Simulation summary

SnGeSi2O8 [P1]
functional: DFT (PBE)
conduction-band effective mass: 0.77 m₀

Na8Tl2ClF7Br2 [Pm]
functional: DFT (PBEsol)
conduction-band effective mass: 0.73 m₀

SnSi3O8 [C2/m]
functional: DFT-LDA
conduction-band effective mass: 0.38 m₀

Al1 As3 Ga3 In2 P3 [Cm]
functional: rSCAN
conduction-band effective mass: 0.11 m₀

Ag1 Li1 Nb1 O6 Ta1 [R3]
functional: DFT (PBE)
conduction-band effective mass: 1.54 m₀

Zn2Cd6S3Se5 [Cm]
functional: DFT (PBE)
conduction-band effective mass: 0.09 m₀

2H-WSSe
functional: r2SCAN+D3(BJ)
conduction-band effective mass: 0.51 m₀

rhombohedral MoS2, sheet, 2 layers
functional: DFT-LDA
remark: doubtful
conduction-band effective mass: 0.76 m₀

Mo1 S4 Se2 W2 [Cm]
functional: DFT-LDA
conduction-band effective mass: 0.58 m₀

As1 Br2 Pb2 Rb1 [P-6m2]
functional: r2SCAN meta-GGA
conduction-band effective mass: 0.18 m₀

ordered Mo0.25W0.75Se1.5Te0.5, sheet
functional: r2SCAN meta-GGA
conduction-band effective mass: 0.42 m₀

In1 Te1 [P63/mmc], sheet, 1 layer
functional: DFT-LDA
conduction-band effective mass: 0.14 m₀

Al1 La1 O8 Ta2 [Cm]
functional: DFT (PBE)
conduction-band effective mass: 1.19 m₀

Na3 O1 S2 [P3]
functional: r2SCAN meta-GGA
conduction-band effective mass: 0.34 m₀

ordered PbS0.8Se0.2 [Immm]
functional: AM05
remark: doubtful
conduction-band effective mass: 0.15 m₀

Cu2 O4 S1 [Fddd], sheet, 3 layers
functional: rVV10
conduction-band effective mass: 0.74 m₀

Ag3 Nb1 O4 [C2/c]
functional: DFT (PBEsol)
conduction-band effective mass: 1.94 m₀

Bi1 Sb1 Te3 [R3m], sheet, 1 layer
functional: LDA+SOC
remark: doubtful: the gap is so narrow that the bands may be inverted
conduction-band effective mass: 0.09 m₀

Ag3 Nb1 S1 Te3 [R3m]
functional: DFT (PBE)
conduction-band effective mass: 1.06 m₀

GaAlN2 [P-4m2]
functional: DFT-LDA
conduction-band effective mass: 0.26 m₀

ordered Mg0.5Cd0.5SnO3 [R3]
functional: r2SCAN meta-GGA
conduction-band effective mass: 0.26 m₀

ZrTi3O8 [C222]
functional: DFT (PBE)
conduction-band effective mass: 0.69 m₀

Li6VBr2Cl6 [Fm-3m]
functional: DFT-LDA
conduction-band effective mass: 1.26 m₀

Hf1 S1 Se1 [P3m1], sheet, 3 layers
functional: PBE+D3(BJ)
conduction-band effective mass: 0.39 m₀